Computed values

r2SCAN+rVV10 predicts that the reaction Ge-O + NH3 → Ge-NH2 + H-O of one molecule with one Ge-O bond in vitreous GeO2 (at a representative 1.76 Å bond whose attacked Ge binds O at 1.74, 1.75, 1.76 and 1.77 Å and whose leaving O binds 2 Ge at 126° to the bond) (remark: not checked against measurements; a learned potential made the glass; other bonds change too) has a reactant complex energy with respect to the isolated molecule and the empty glass of -1.02 eV.
r2SCAN meta-GGA predicts that an O atom (bonded to 2 Ga and 1 Zn; 2.74 Å from the defect) at interstitial H (charge +1; as a hydroxyl; nearest metals Ga at 2.4 Å, Zn at 2.4 Å, Ga at 3.0 Å, Zn at 3.1 Å and Zn at 3.5 Å) in Ga-Zn-O in the amorphous phase (Ga:Zn at. ratio 1:1) (remark: not checked against measurements; a learned potential made the glass; without the cell's charged background, about 0.2 eV higher per unit of positive charge; with the core hole its sign may differ) has an initial-state O 1s binding energy relative to the average for oxygen in the defect-free film of -0.57 eV and an initial-state oxygen 1s core-electron binding energy minus that of the same atom without the defect of -0.22 eV.
ωB97M-V/SMD//B3LYP-D4 predicts that the reaction of H3PO4 with AlF2(H2O)–NHAl(OH)2(H2O) (model compound for AlN) that cleaves the Al–N linkage in aqueous solution (3 added explicit waters, c(etchant) = 1 mol/L, via initial addition of the new group to the metal) (remark: this method missed its lab check; the change with temperature is unreliable; rough, as its top isn't a saddle; the metal has fewer neighbors than in many solids, so may react far more easily than its film; the metal may hold too few waters; ωB97M-V's barriers on metals are below measured ones; forms with a further bridge, which can be much lower, were left out) has a ΔG‡ at 80 °C (maximum rise in G from the reactants or any prior minimum) of 54.6 kJ/mol, a log10(k_Eyring/s⁻¹) per bond at 80 °C with 1 mol/L etchant of 4.8, a ΔG‡ at 160 °C (maximum rise in G from the reactants or any prior minimum) of 53.0 kJ/mol and a log10(k_Eyring/s⁻¹) per bond at 160 °C with 1 mol/L etchant of 6.6.
DFT (PBEsol) predicts that nickel [Fm-3m] (sheared along [-1-12] on (111), cell otherwise free to relax) has a net magnetic moment of the 1-atom cell under a shear strain of 0% of 0.62 Bohr magnetons, a net magnetic moment of the 1-atom cell under a shear strain of 1.4% of 0.62 Bohr magnetons, a net magnetic moment of the 1-atom cell under a shear strain of 3.5% of 0.62 Bohr magnetons, a net magnetic moment of the 1-atom cell under a shear strain of 7% of 0.62 Bohr magnetons, a net magnetic moment of the 1-atom cell under a shear strain of 10.5% of 0.62 Bohr magnetons and a net magnetic moment of the 1-atom cell under a shear strain of 14% of 0.62 Bohr magnetons.
LAK with a full core hole on r2SCAN geometries predicts that the O atom (of those within 4 Å) whose 1s level changes most at an O vacancy (charge +2) in In-Ga-O in the amorphous phase (In:Ga at. ratio 1:1) (remark: such values missed their lab check; a learned potential made the glass; some sites aren't minima in HSE06; some sites include a lasting rearrangement of the glass) has a site-averaged O K-edge XANES onset energy (38 sites, 0.25 Mb cross-section criterion, 1 eV broadening, energy scale aligned with the measured ZnO peak) of 531.80 eV, a minimum O K-edge absorption onset over 38 sites (cross-section threshold 0.25 Mb, 1 eV broadening, calibrated to the measured ZnO peak) of 530.22 eV, an O K-edge onset (σ = 0.25 Mb, 1 eV broadening, calibrated to expt. ZnO peak, max. of 38 sites) of 532.95 eV, a SD (1σ) of the O K-edge XANES onset energy over 38 sites of 0.58 eV, an O K-edge absorption onset averaged over the 10 sites bonded to 2 In and 1 Ga (0.25 Mb threshold, 1 eV broadening, calibrated to the measured ZnO peak) of 531.42 eV and an O K-edge absorption onset averaged over the 3 sites bonded to 2 In and 2 Ga (0.25 Mb threshold, 1 eV broadening, calibrated to the measured ZnO peak) of 532.44 eV.
HSE06 + one-dimensional multiphonon theory predicts that C on Al's site in alpha-Al2O3 [R-3c] (net spin 2 μB at charge +3 and 1 μB at charge +2) (remark: the repulsion is overstated; such values missed their lab check badly, and real capture can be far faster) has a hole capture cross section by direct multiphonon emission at 300 K for the defect in charge state +2 of 3.3e-23 cm², a hole capture cross section by direct multiphonon emission at 450 K for the defect in charge state +2 of 6.7e-22 cm², a hole capture coefficient Cp at 300 K by direct multiphonon capture, initial charge state +2 of 2.7e-16 cm³/s and a local Arrhenius activation energy of the cross-section for capturing a hole at charge +2, near 300 K of 0.20 eV.
harmonic transition-state theory on r2SCAN+rVV10//rev-vdW-DF2 predicts that HfH(NH2)F* dissociation into HfHF* and NH2* on the Hf/N-terminated HfN(100) surface (remark: the same calculation in rev-vdW-DF2 missed its lab check on barriers) has a decadic logarithm of the forward rate coefficient in s⁻¹ at 200 °C of -0.6, a decadic logarithm of the forward rate coefficient in s⁻¹ at 300 °C of 1.8, a decadic logarithm of the forward rate coefficient in s⁻¹ at 400 °C of 3.5 and a log10 of the reverse rate coefficient in s⁻¹ per surface site at 300 °C, for unit coverages of the reacting species of 8.9.
BEEF-vdW on rev-vdW-DF2 geometries predicts that an ordered monolayer of the carboxylic acid C13H23F3O2 (R-COOH → RCOO* + ½ H2, R = 12,12,12-trifluorododecyl) on adsorbate-free Ir(111) surface (coverage 4.49 molecules nm⁻², 2 per surface cell) (remark: not checked against measurements; a thicker slab probably binds a little more strongly) has an energy of reaction per attached molecule starting from the unfunctionalised substrate and the gas (negative if downhill) of -1.22 eV.
r2SCAN meta-GGA gives a Ti_W center in 2H-tungsten(IV) sulfide [P63/mmc] (spin state with total moment 0 μB for defect charge 0 and 1 μB for defect charge -1) a mass-weighted lattice relaxation ΔQ between the 0 and -1 charge states of 0.27 amu^½ Å and a max. atomic displacement, 0/-1 of 0.01 Å.
DD-PBE0 on HSE06 geometries predicts that the Au_Si-Se_Si associate in diamond cubic elemental silicon (charge 0, spin 1/2, about Cs symmetry, nucleus: Si with 3 Si at 2.32 to 2.33 Å and 1 Au at 2.35 Å, 2.35 Å from the atom with the most spin) (remark: sensitive to the k-mesh) has a N↑ − N↓ in the atom's Voronoi cell of 0.015 electrons.
rev-vdW-DF2 predicts that the reaction Ti(N(CH3)2)2Cl2* → Ti(N(CH3)2)2Cl* + Cl* on Al-terminated γ-TiAl(110) precovered with 19.0 Ti per nm² (1.37 nm² of surface per periodic cell) (remark: the surface itself rearranges; the layer rearranges into a lower form than its reference; further bonds break past the saddle) has a breaking Ti-Cl bond distance at the TS of 2.98 Å, a magnitude of the imaginary vibrational wavenumber at the saddle point, slab kept rigid of 79 cm-1 and a change in forward activation energy on including zero-point energy of -0.01 eV.
HSE06 (partly with r2SCAN force constants) + T-matrix and Boltzmann transport gives a W_In center in IGZO [R3m] (orientationally averaged, ordered configuration, +3 charge state, without scattering by free carriers) (remark: the same calculation in r2SCAN missed its lab check on dopants that give free carriers; the defect's scattering is probably a little low; the change in the bonds probably reaches beyond the atoms calculated; the real, disordered material conducts heat much less well) a critical defect concentration for a 50% drop in κL at 300 K of 2e+20 cm^-3.